- α-cristobalite SiO2(101) with 4.9 single silanols per nm², reaction O-GaMe2* + O → O-GaMe(CH2)* + OH (hydrogen abstraction by a radical; following O-H* + GaMe3 → O-GaMe2* + CH4; the grafted Ga is bonded to one O and one OH of the surface), 1.63 nm² cell: r2SCAN+rVV10 (remark: not checked against measurements) ΔE from infinitely separated reactants to infinitely separated products -0.20 eV, E(adsorbed products before desorption) − E(separated reactants) -0.53 eV, volatile by-product desorption energy 0.33 eV
- bare amorphous InGaZnO4, Cl atom (bonded to Ti, and to Ga of the surface) of intact adsorbed TiCl4, coverage 0.86 per nm²: r2SCAN+rVV10 (remark: one small patch, and a learned potential made the glass) length of the Cl–Ti bond 2.33 Å, length of the Cl-Ga bond to the substrate 2.54 Å, vertical position with respect to the top non-H surface atom prior to adsorption 0.4 Å
- a-Ga-Zn-O (cation ratio Ga:Zn = 1:2), O atom (bonded to 4 Zn; 3.31 Å from the defect) at an O vacancy holding two H (charge +2; as one H on metal and a hydroxyl; the missing O was bonded to 2 Ga and 1 Zn; nearest metals Ga at 1.8 Å, Ga at 1.9 Å, Zn at 2.3 Å, Zn at 2.7 Å and Zn at 3.6 Å): LAK on r2SCAN geometries (remark: such values missed their lab check; a learned potential made the glass) ¹⁷O quadrupolar coupling constant C_Q 3.51 MHz
- dissociation of adsorbed NHNH into 2 adsorbed NH on Mo(321): optB88-vdW//rev-vdW-DF2 (remark: not checked against measurements) reaction energy E_rxn, non-interacting separate adsorbates -2.38 eV
- hydrogen-covered silicon (111) surface, reaction GeH4(g) + H* → GeH3* + H2(g) (exchange with a surface group; the molecule's Ge atom gives one of its own H atoms to the leaving group, and takes the surface's) at a surface Si atom, 1.15 nm² cell: ωB97M-V//r2SCAN+rVV10 (remark: not checked against measurements; the saddle covers only part of the step) activation barrier from the adsorbed state 2.26 eV, apparent activation energy (TS relative to the separated reactants) 2.08 eV, activation energy of the reverse reaction starting from the adsorbed products 2.41 eV, max(Ej − Ei) over all states i and later states j of the reaction path, including the desorbed state 2.26 eV
- monoclinic HfO2 [P21/c], Si on Hf's site next to interstitial H, charge +1, C1 symmetry: RPBE at r2SCAN's lattice H–O bond length at the defect 0.993 Å, H···O distance from the defect H atom to the nearest acceptor it points toward 1.703 Å, interatomic distance d_Si–O from the defect Si, averaged over 3 adjacent O atoms 1.655 Å
- CH3CHOH* on PhEt-covered Ru(0001) (1.3 PhEt nm⁻²), 1.59 nm² cell, PhEt: ethylbenzene: RPBE//rev-vdW-DF2 (remark: the same calculation in rev-vdW-DF2 missed its lab check on clean surfaces; the clean surface's cell may differ in width) adsorption energy relative to that on the clean surface (positive = destabilized) 0.21 eV
- Si2N2O [Cmc21], Mn on Si's site, in its lowest form at each charge: DFT-r2SCAN (remark: the supercell may bias an open shell's anisotropy; not checked against measurements) sensitivity of the defect formation energy to biaxial tensile strain in the (001) plane, charge state -2, electron chemical potential at the VBM -261 meV/%, formation energy change per unit tensile strain under [100] uniaxial stress, q = -2, EF at the valence band maximum -145 meV/%